DFT results

r²SCAN run on tetragonal KBa3Sr4Ir4Ta4O24 (space group P-42m, No. 111) finished: mean atomic volume = 13 Å3/atom